formula; symmetry; case; theory; remark; substitutional energy [eV]
monoclinic TiS3; P21/m; tellurium substituting for sulfur (site 2 of 3), 1 out of 24; SCAN+rVV10; -; 0.94
triclinic TiMo3Se3Te5; P1; antimony substituting for selenium (next to 1 Mo and 2 Ti), 1 out of 6; vdW-DF-cx; doubtful: it includes the strain energy of another functional's geometry; 2.11
tetragonal Ta2Co; I4/mcm; hafnium substituting for tantalum, 1 out of 16; TM; doubtful: it includes the strain energy of another functional's geometry; 0.11
hexagonal Ta3AlC2; P63/mmc; hafnium substituting for tantalum (3-fold site), 1 out of 24; PBEsol; -; -0.33
NiAs-type AlAs; -; germanium substituting for arsenic, 1 out of 36; LDA; doubtful: it includes the strain energy of another functional's geometry; 1.11
hexagonal Nb2MoVS8; P-6m2; phosphorus substituting for sulfur (site 2 of 4), 1 out of 24; HSE06+D3(BJ); -; 2.01
D019 Ti3Sn; -; lead substituting for tin, 1 out of 6; PET-MAD-S 1.6 (machine-learned potential); -; 0.91
hexagonal NbWIr6; P-6m2; manganese substituting for tungsten, 1 out of 6; r2SCAN; -; 0.47